DFT results

HBr adsorbed on bare α-Al2O3(0001), coverage 0.73 per nm², reacted: split into Br (on Al) and H (on O), 1 Br-H bond opened by RPBE-D3//r²SCAN+rVV10 (remark: not checked against measurements) -> reactive adsorption energy relative to the gas-phase molecule (negative = exothermic) -2.16 eV
SiH3(NMe2) adsorbed on bare α-MoO3(010), coverage 0.77 per nm², reacted: its Si on 2 O, rearranged, and in the adsorbate 1 Si-H bond opened and 1 N-H bond formed by r²SCAN+rVV10 (remark: not checked against measurements; electrons probably enter the slab's conduction band, so it's sensitive to the cell and method; other products may be lower) -> reactive adsorption energy relative to the gas-phase molecule (negative = exothermic) -2.81 eV
GaN(0001) with NH₂ on three of every four top Ga atoms and NH₃ on the fourth, with adsorbed HBr, coverage 0.95 per nm², reacted: split into Br (unbound) and H (on N), 1 Br-H bond opened by RPBE-D3//r²SCAN+rVV10 (remark: not checked against measurements; the slab has an unscreened polarization field) -> reactive adsorption energy relative to the gas-phase molecule (negative = exothermic) -1.25 eV
HCl adsorbed on hydroxylated rutile SnO₂(110), with 4.7 terminal OH and 4.7 bridging OH per nm², coverage 0.78 per nm², reacted: split into Cl (unbound) and H (on O), 1 Cl-H bond opened by ωB97M-V//r²SCAN+rVV10 (remark: not checked against measurements; depends on the slab's thickness; other products may be lower) -> reactive adsorption energy relative to the gas-phase molecule (negative = exothermic) -0.72 eV
adsorbed HBr on bare W(110), coverage 0.88 per nm², reacted: split into Br (on W) and H (on W), 1 Br-H bond opened by RPBE (remark: the same calculation in r2SCAN+rVV10 missed its lab check; other products may be lower) -> reactive adsorption energy relative to the gas-phase molecule (negative = exothermic) -2.38 eV
H₂O₂ on Si(111) whose top Si atoms each carry one CH₃, coverage 0.87 per nm², reacted: split into OH2 (unbound) and O (on Si), 1 O-O and 1 O-H bonds opened and 1 O-H bond formed by rev-vdW-DF2//r²SCAN+rVV10 (remark: not checked against measurements; other products may be lower) -> reactive adsorption energy relative to the gas-phase molecule (negative = exothermic) -4.15 eV
AlMe2(OiPr) adsorbed on bare rutile TiO2(110), coverage 0.87 per nm², reacted: split into AlC4H10O (on O and Ti) and CH3 (on Ti), 1 Al-C bond opened by ωB97M-V//r²SCAN+rVV10 (remark: not checked against measurements; depends on the slab's thickness; counts from the monomer, though the vapour can be largely dimers; other products may be lower) -> reactive adsorption energy relative to the gas-phase molecule (negative = exothermic) -3.31 eV
HF adsorption complex on hydroxylated m-HfO₂(1̄11) (2.3 terminal OH/nm², 2.3 bridging OH/nm², 2.3 H₂O/nm²), coverage 0.76 per nm², reacted: split into F (on Hf) and H (on O), 1 F-H bond opened by HSE06-D3//r²SCAN+rVV10 (remark: not checked against measurements; other products may be lower) -> reactive adsorption energy relative to the gas-phase molecule (negative = exothermic) -1.65 eV
W(CO)₆ adsorbed on amorphous Si₃N₄ with 4.3 NH₂ and 4.3 NH per nm², coverage 0.86 per nm², reacted: 1 of its C on 1 N, 1 of its O on 1 Si, inserted into a surface bond, and in the surface 1 Si-N bond opened by ωB97M-V//r²SCAN+rVV10 (remark: not checked against measurements; one small patch, and a learned potential made the glass; the surface is metastable, as it has a lower form; other products may be lower) -> reactive adsorption energy relative to the gas-phase molecule (negative = exothermic) -0.99 eV
adsorbed HCl on bare Ru(0001), coverage 0.99 per nm², reacted: split into Cl (on Ru) and H (on Ru), 1 Cl-H bond opened by RPBE (remark: the same calculation in r2SCAN+rVV10 missed its lab check; other products may be lower) -> reactive adsorption energy relative to the gas-phase molecule (negative = exothermic) -1.74 eV
AlMe3 adsorbed on bare θ-TaN(0001), ending in Ta, coverage 1.12 per nm², reacted: split into AlC3H8 (on Ta) and H (on Ta), 1 C-H bond opened by rev-vdW-DF2 (remark: the same calculation in r2SCAN+rVV10 missed its lab check; counts from the monomer, though the vapour can be largely dimers; the surface is metastable, as it has a lower form; other products may be lower) -> reactive adsorption energy relative to the gas-phase molecule (negative = exothermic) -4.03 eV
GeH₄ adsorbed on Mo(110)-(2×1)-O with 0.5 ML O in threefold hollows, coverage 0.89 per nm², reacted: split into GeH3 (on Mo) and H (on Mo), 1 Ge-H bond opened by vdW-DF2 (remark: not checked against measurements; other products may be lower) -> reactive adsorption energy relative to the gas-phase molecule (negative = exothermic) -0.57 eV
adsorbed HBr on bare Cu(100), coverage 0.99 per nm², reacted: split into Br (on Cu) and H (on Cu), 1 Br-H bond opened by rev-vdW-DF2 (remark: the same calculation in r2SCAN+rVV10 missed its lab check; other products may be lower) -> reactive adsorption energy relative to the gas-phase molecule (negative = exothermic) -1.76 eV
SiF4 adsorbed on α-cristobalite SiO2(101) with 2.4 OSiMe3 and 2.4 OH per nm², coverage 0.61 per nm², reacted: split into SiCH3F3 (with CH3 from the surface, unbound) and F (on Si), 1 Si-F bond opened by r²SCAN+rVV10 (remark: not checked against measurements; one of several forms of this termination; other products may be lower) -> reactive adsorption energy relative to the gas-phase molecule (negative = exothermic) -0.96 eV
Zr(NMe2)4 adsorbed on Si0.5Ge0.5(100), with OH on each dimer's Si and H on its Ge, on alternate sides of the row, coverage 0.82 per nm², reacted: ZrC8H25N4 (with H from the surface, on O) by ωB97M-V//r²SCAN+rVV10 (remark: not checked against measurements; one random arrangement of the alloy; other products may be lower) -> reactive adsorption energy relative to the gas-phase molecule (negative = exothermic) -2.59 eV
WF6 adsorbed on hydroxylated β-Ga2O3(010), with 5.8 terminal OH and 5.8 bridging OH per nm², coverage 0.73 per nm², reacted: WOF6 (with O from the surface, on Ga) by RPBE-D3//r²SCAN+rVV10 (remark: not checked against measurements; other products may be lower) -> reactive adsorption energy relative to the gas-phase molecule (negative = exothermic) -1.13 eV
GeCl₄ adsorbed on a bare NiSi(010) slab, Pnma convention with the shortest lattice constant along b, coverage 0.89 per nm², reacted: split into GeCl3 (on Ni and Si) and Cl (on Si), 1 Ge-Cl bond opened by r²SCAN+rVV10 (remark: not checked against measurements; the thin slab distorts; the surface is metastable, as it has a lower form; other products may be lower) -> reactive adsorption energy relative to the gas-phase molecule (negative = exothermic) -3.54 eV
octafluorocyclobutane adsorbed on bare Ti(0001), coverage 0.84 per nm², reacted: split into 6 × F (on Ti) and C4F2 (on Ti), 6 C-F bonds opened by vdW-DF2 (remark: the same calculation in r2SCAN+rVV10 missed its lab check; other products may be lower) -> reactive adsorption energy relative to the gas-phase molecule (negative = exothermic) -21.21 eV
MgCp2 adsorbed on Ge(100)-(2×1), with one Cl on each dimer atom, coverage 0.78 per nm², reacted: MgC10H10Cl (with Cl from the surface, on Cl and Ge), 4 Mg-C bonds opened by rev-vdW-DF2//r²SCAN+rVV10 (remark: not checked against measurements; other products may be lower) -> reactive adsorption energy relative to the gas-phase molecule (negative = exothermic) -0.91 eV
Si(OEt)4 adsorbed on Ir(111), with a quarter layer of O in fcc hollows (2×2), coverage 0.98 per nm², reacted: split into SiC6H15O3 (on Ir and O) and C2H5O (on Ir), 1 Si-O bond opened by vdW-DF2 (remark: not checked against measurements; other products may be lower) -> reactive adsorption energy relative to the gas-phase molecule (negative = exothermic) -0.72 eV
MeSO3H adsorbed on amorphous Si2N2O with 1.7 NH2, 3.4 OH and 3.4 NH per nm², coverage 0.85 per nm², reacted: split into CH3SO3 (unbound) and H (on N), 1 O-H bond opened by rev-vdW-DF2//r²SCAN+rVV10 (remark: not checked against measurements; one small patch, and a learned potential made the glass; the surface is metastable, as it has a lower form; other products may be lower) -> reactive adsorption energy relative to the gas-phase molecule (negative = exothermic) -1.40 eV
SiMeCl3 adsorbed on hydroxylated monoclinic ZrO2(-111), with 4.5 bridging OH per nm², coverage 0.75 per nm², reacted: split into SiCH3Cl2 (on O and Zr) and Cl (on Zr), 1 Si-Cl bond opened by RPBE-D3//r²SCAN+rVV10 (remark: not checked against measurements; other products may be lower) -> reactive adsorption energy relative to the gas-phase molecule (negative = exothermic) -1.96 eV